Simulation summary

Formula & Space group & Functional & Near-Fermi-level density of states (DOS, window half-width ≈ 0.4 eV) [states/eV per atom] \\
\hline
Hf2VC3 (hafnium vanadium carbide) & #164 & MS-PBEl & 0.317 \\